First-principles data

compound & case & functional & remark & result \\
\hline
clean (0001) surface of ruthenium & ethanol adsorbed, 1.01 nm² cell & r²SCAN+rVV10 & - & change in the cell's dipole moment on adsorption (positive if its positive end points outward) 0.52 e Å; change in work function on adsorption -0.93 eV; zero-point correction to the adsorption energy 0.01 eV; harmonic entropy of adsorption (250 °C, 1 bar) -155 J/(mol K) \\
amorphous Si3N4 with 4.3 NH2 and 4.3 NH per nm² & trichloro(propyl)silane adsorbed, 1.16 nm² cell & r²SCAN+rVV10 & one patch of a glass that a learned potential made; the slab has a lower form & change in the cell's dipole moment on adsorption (positive if its positive end points outward) -0.27 e Å; zero-point correction to the adsorption energy 0.01 eV; harmonic entropy of adsorption (250 °C, 1 bar) -181 J/(mol K) \\
clean (110) surface of tungsten & acetic acid adsorbed, 1.13 nm² cell & r²SCAN+rVV10 & the adsorbed molecule has a nearly broken bond & change in the cell's dipole moment on adsorption (positive if its positive end points outward) 0.40 e Å; change in work function on adsorption -0.66 eV; zero-point correction to the adsorption energy -0.01 eV; harmonic entropy of adsorption (250 °C, 1 bar) -204 J/(mol K) \\
amorphous TiO2 with 4.1 OH per nm² & dimethylbis(methylcyclopentadienyl)hafnium adsorbed, 1.46 nm² cell & r²SCAN+rVV10 & one patch of a glass that a learned potential made & change in the cell's dipole moment on adsorption (positive if its positive end points outward) 0.19 e Å; zero-point correction to the adsorption energy 0.04 eV; harmonic entropy of adsorption (250 °C, 1 bar) -198 J/(mol K) \\
Cu2O(100) with 5.6 bridging OH per 100 Å² (model for the native oxide on copper) & trimethoxy(propyl)silane adsorbed, 1.43 nm² cell & r²SCAN+rVV10 & - & change in the cell's dipole moment on adsorption (positive if its positive end points outward) 0.36 e Å; zero-point correction to the adsorption energy 0.05 eV; harmonic entropy of adsorption (250 °C, 1 bar) -218 J/(mol K) \\
clean (111) surface of copper & diethyl sulfide adsorbed, 0.88 nm² cell & r²SCAN+rVV10 & - & change in the cell's dipole moment on adsorption (positive if its positive end points outward) 0.78 e Å; change in work function on adsorption -1.58 eV; zero-point correction to the adsorption energy 0.00 eV; harmonic entropy of adsorption (250 °C, 1 bar) -161 J/(mol K) \\
methyl-terminated amorphous SiO2 with residual OH (2.8 Si-CH3 and 1.4 OH per nm²), a model of SiOCH & dicarbonyl(cyclopentadienyl)cobalt adsorbed, 1.45 nm² cell & r²SCAN+rVV10 & one patch of a glass that a learned potential made; the slab may have a lower form & change in the cell's dipole moment on adsorption (positive if its positive end points outward) 0.03 e Å; zero-point correction to the adsorption energy 0.03 eV; harmonic entropy of adsorption (250 °C, 1 bar) -183 J/(mol K) \\
pristine C54-TiSi2(001) & (1,3-cyclohexadiene)(p-cymene)ruthenium adsorbed, 1.57 nm² cell & r²SCAN+rVV10 & the adsorbed molecule has a nearly broken bond; the slab has a lower form & change in the cell's dipole moment on adsorption (positive if its positive end points outward) 0.50 e Å; change in work function on adsorption -0.61 eV; zero-point correction to the adsorption energy -0.07 eV; harmonic entropy of adsorption (250 °C, 1 bar) -226 J/(mol K) \\
native cobalt oxide, modelled as wurtzite CoO(0001) with 5.7 bridging OH/nm² & bis(cyclopentadienyl)dimethylhafnium adsorbed, 1.40 nm² cell & r²SCAN+rVV10 & - & change in the cell's dipole moment on adsorption (positive if its positive end points outward) 0.04 e Å; zero-point correction to the adsorption energy 0.02 eV \\
amorphous Al2O3 with 7.2 OH per nm² & methylsilane adsorbed, 1.11 nm² cell & r²SCAN+rVV10 & includes a surface proton's move; one patch of a glass that a learned potential made; the slab has a lower form & change in the cell's dipole moment on adsorption (positive if its positive end points outward) 0.01 e Å; zero-point correction to the adsorption energy 0.05 eV; harmonic entropy of adsorption (250 °C, 1 bar) -141 J/(mol K) \\
bare WC(0001), ending in W & bis(ethylcyclopentadienyl)ruthenium adsorbed, 0.88 nm² cell & r²SCAN+rVV10 & crowded by its periodic images; the adsorbed molecule has a nearly broken bond & change in the cell's dipole moment on adsorption (positive if its positive end points outward) 0.89 e Å; change in work function on adsorption -1.84 eV; zero-point correction to the adsorption energy -0.28 eV; harmonic entropy of adsorption (250 °C, 1 bar) -210 J/(mol K) \\
AlN(0001) with θ(NH2) = 0.75 and θ(NH3) = 0.25 per top-layer Al atom & aniline adsorbed, 1.00 nm² cell & r²SCAN+rVV10 & the polar slab has an unscreened field & change in the cell's dipole moment on adsorption (positive if its positive end points outward) -0.29 e Å; zero-point correction to the adsorption energy 0.02 eV; harmonic entropy of adsorption (250 °C, 1 bar) -163 J/(mol K) \\